With DFT-r2SCAN, we obtain for PbMnSiO4 (Pnma) a max. atomic spin moment m<sub>s</sub> of 4.560 Bohr magnetons.